DFT results

GeSe with an amorphous structure, reaction Ge-Se + H2 → Ge-H + H-Se of one molecule with one Ge-Se bond, for a representative 2.4 Å Ge–Se bond, attacked Ge coordinated by 2 Se and 2 Ge, leaving Se by 2 Ge, Ge–Se–Ge angle 96°; r2SCAN+rVV10 (remark: this method missed its lab check on reaction energies; a learned potential made the glass); ΔGr (T = 25 °C, pi = 1 bar for every gas) 1.49 eV; ΔGr (T = 400 °C, pi = 1 bar for every gas) 1.94 eV; ΔGr (T = 900 °C, pi = 1 bar for every gas) 2.53 eV
borophosphosilicate glass with three B and two P to 14 Si (modelled as Si28B6P4O75), reaction B-O + H2S → B-SH + H-O of one molecule with one B-O bond, at one 1.38 Å bond picked as typical, with the attacked B bonded to 3 O, and the leaving O to 1 B and 1 P at an angle of 142° to the bond; r2SCAN+rVV10 (remark: this method missed its lab check on reaction energies; the glass is a bond-switching model); ΔGr (T = 25 °C, pi = 1 bar for every gas) 1.48 eV; ΔGr (T = 400 °C, pi = 1 bar for every gas) 2.11 eV; ΔGr (T = 900 °C, pi = 1 bar for every gas) 2.92 eV